Calculated properties

Task: estimate the RPBE//rev-vdW-DF2 result for the reaction HCOOH* → COOH* + H* on Rh(111) precovered with 1.9 (EtCp) per nm² (1.57 nm² cell).
Answer: reverse activation barrier from the separately adsorbed products 1.22 eV

Q: What does RPBE//rev-vdW-DF2 give for SiH2I2* → SiH2I* + I* over Si-terminated CoSi2(111) in the presence of 3.6 CO per nm² (A = 1.12 nm²)?
A: The reverse activation barrier from the separately adsorbed products is 0.78 eV and the energy of the transition state less that on the clean surface, both relative to the gas is 0.06 eV.

Q: What does RPBE//rev-vdW-DF2 give for the reaction H2* → 2 H* on Co/Si-terminated CoSi(100) precovered with 8.5 Cl per nm² (A = 1.17 nm²) (remark: the surface itself rearranges)?
A: The reverse activation barrier from the separately adsorbed products is 0.33 eV and the energy of the transition state less that on the clean surface, both relative to the gas is 0.39 eV.

Task: estimate the RPBE//rev-vdW-DF2 result for HCHO* → HCO* + H* on ethylbenzene-precovered Ru(0001) (1.3 molecules/nm²) (1.59 nm² cell, PhEt: ethylbenzene) (remark: an adsorbed state may be short-lived).
Answer: reverse activation barrier from the separately adsorbed products 0.60 eV

Q: What does r2SCAN+rVV10//rev-vdW-DF2 give for the reaction CH4* → CH3* + H* on Si-terminated tetragonal MoSi2(112) precovered with 6.5 CH3 per nm² (1.24 nm² cell) (remark: the same calculation in rev-vdW-DF2 missed its lab check on clean surfaces' barriers; the surface itself rearranges; the layer rearranges into a higher form than its reference, and a lower one may exist; an adsorbed state may be short-lived; the layer has a lower arrangement that the search missed; may include a further rebuilding of the surface)?
A: The reverse activation barrier from the separately adsorbed products is 1.33 eV.

Task: estimate the optB88-vdW//rev-vdW-DF2 result for CH2N* → HCN* + H* on Al-terminated θ-CuAl2(001) with 8.2 N/nm² preadsorbed (A = 1.46 nm²) (remark: the same calculation in rev-vdW-DF2 missed its lab check on clean surfaces' barriers; the surface itself rearranges; the layer rearranges into a higher form than its reference, and a lower one may exist; the layer rearranges into a lower form than its reference; the layer has a lower arrangement that the search missed; the search may have missed a lower arrangement of the layer; may include a further rebuilding of the surface).
Answer: reverse activation barrier from the separately adsorbed products 0.54 eV

Q: What does optB88-vdW//rev-vdW-DF2 give for SiH3Cl(ads) → SiH3(ads) + Cl(ads) on TiSi2(111) (C54 phase, Si termination, I precoverage 5.9 nm⁻²) (A = 1.36 nm²) (remark: the same calculation in rev-vdW-DF2 missed its lab check on clean surfaces' barriers; the surface itself rearranges; the layer has a lower arrangement that the search missed; the path may rise further; only an estimate, as no saddle converged)?
A: The reverse activation barrier from the separately adsorbed products is 0.77 eV.

Task: estimate the RPBE//rev-vdW-DF2 result for the dissociation of adsorbed HCOOH to adsorbed HCO and OH on the Mo(110) surface with CO preadsorbed at a coverage of 7.1 nm⁻² (A = 1.12 nm²) (remark: the layer rearranges into a higher form than its reference, and a lower one may exist).
Answer: reverse activation barrier from the separately adsorbed products 1.22 eV

Q: What does RPBE//rev-vdW-DF2 give for SiH3Cl(ads) → SiH2Cl(ads) + H(ads) on Mo3Si(110) (Si termination, I precoverage 5.9 nm⁻²) (A = 1.35 nm²) (remark: the layer rearranges into a higher form than its reference, and a lower one may exist; getting through the layer probably has a higher barrier)?
A: The reverse activation barrier from the separately adsorbed products is 0.03 eV and the energy of the transition state relative to the gas-phase reactant is 1.52 eV.

Task: estimate the RPBE//rev-vdW-DF2 result for the reaction Al(CH3)3* → Al(CH3)2* + CH3* on Al-terminated Al3Ta(110) precovered with 3.6 N(CH3)2 per nm² (A = 1.4 nm²) (remark: the layer rearranges into a higher form than its reference, and a lower one may exist; the saddle has no imaginary mode on a rigid slab; the barrier may be too low, as DFT didn't follow the whole path; the saddle is mainly another motion than the bond's breaking).
Answer: reverse activation barrier from the separately adsorbed products 1.04 eV

Q: What does rev-vdW-DF2 give for the elementary step SiH2Cl2* → SiHCl2* + H* on the Si-precovered (15.8 per nm²) Si-terminated PtSi(011) surface, axes b < a < c (A = 1.58 nm²) (remark: this method missed its lab check on clean surfaces' barriers; the surface itself rearranges; the layer rearranges into a higher form than its reference, and a lower one may exist; the layer rearranges into a lower form than its reference; an adsorbed state may be short-lived; the search may have missed a lower arrangement of the layer)?
A: The reverse activation barrier from the separately adsorbed products is 1.76 eV.

Q: What does optB88-vdW//rev-vdW-DF2 give for the step TaCl* → Ta* + Cl* on the Si-terminated TaSi2(10-12) surface with a Si precoverage of 15.7 nm⁻² (A = 1.53 nm²) (remark: the same calculation in rev-vdW-DF2 missed its lab check on clean surfaces' barriers; the surface itself rearranges; the layer rearranges into a lower form than its reference; an adsorbed state may be short-lived; the layer has a lower arrangement that the search missed; the layer rearranges into a higher form than its reference, and a lower one may exist; the layer is metastable; only an estimate, as no saddle converged)?
A: The reverse activation barrier from the separately adsorbed products is 0.47 eV.